| compound | symmetry | system | theory | remark | result |
|---|---|---|---|---|---|
| Sr₂TiNbO₆ | P4/mmm, No. 123 | +0.8% biaxial strain in the (110) plane | DFT-PBE | - | D(E) averaged from about 0.2 eV below to about 0.2 eV above EF 0.214 states/eV per atom |
| In₂PSb | R3m, No. 160 | +2% biaxial strain in the (0001) plane, other dimensions held | DFT-r2SCAN | - | D(E) averaged from about 0.2 eV below to about 0.2 eV above EF 0.037 states/eV per atom |
| MnRuCo₂Pb₂ | P3̄m1, No. 164 | - | DFT-PBE | - | D(E) averaged from about 0.2 eV below to about 0.2 eV above EF 0.548 states/eV per atom; spin polarization P close to the Fermi level 19.29 %; largest on-site spin moment 3.331 μB |
| Zr2Se3Te | - | sheet | PBE+D3(BJ) | - | D(E) averaged from about 0.2 eV below to about 0.2 eV above EF 0.191 states/eV per atom |
| beta-brass (CuZn) | Pm-3m | at 5 GPa | revPBE+D3(BJ) | - | D(E) averaged from about 0.2 eV below to about 0.2 eV above EF 0.246 states/eV per atom; average electron speed at the Fermi level 13.54 10⁵ m/s; isotropically averaged Drude plasma energy 9.720 eV; direction-averaged ρλ 7.107 10⁻¹⁶ Ω m² |
| PtTl₄ | Im3̄m, No. 229 | at 4 GPa | DFT-PBEsol | - | D(E) averaged from about 0.2 eV below to about 0.2 eV above EF 0.545 states/eV per atom |
| B2NAs | P3m1 | on the lattice of B2NP | DFT (LDA) | - | D(E) averaged from about 0.2 eV below to about 0.2 eV above EF 0.077 states/eV per atom |
| TiGeSi | F222, No. 22 | -3% uniaxial strain along [001] | DFT-PBE | - | D(E) averaged from about 0.2 eV below to about 0.2 eV above EF 0.335 states/eV per atom; strain energy 15.12 meV/atom; uniaxial stress (+ tensile, − compressive) -10.65 GPa |
| AuSbO₂ | R3̄m, No. 166 | at 2.5 GPa | DFT-PBEsol | doubtful | D(E) averaged from about 0.2 eV below to about 0.2 eV above EF 0.084 states/eV per atom |
| CuAl₃ | P4/mmm, No. 123 | - | DFT-PBEsol | - | D(E) averaged from about 0.2 eV below to about 0.2 eV above EF 0.300 states/eV per atom; shear modulus (VRH average) 56.69 GPa; isotropic Young's modulus in the Voigt–Reuss–Hill (VRH) scheme 144.3 GPa; ν_VRH 0.273; longitudinal sound velocity vl (polycrystalline) 6.640 km/s; polycrystalline transverse sound velocity 3.712 km/s |
| V3Mn3Sn2 | Pm | - | DFT-r2SCAN | doubtful | D(E) averaged from about 0.2 eV below to about 0.2 eV above EF 0.682 states/eV per atom; spin polarization P close to the Fermi level 9.85 %; largest on-site spin moment 2.955 μB |
| Mo₃Fe₃Ga₂ | R3̄m, No. 166 | - | DFT-PBEsol | - | D(E) averaged from about 0.2 eV below to about 0.2 eV above EF 0.730 states/eV per atom; spin polarization P close to the Fermi level 19.72 %; largest on-site spin moment 1.978 μB |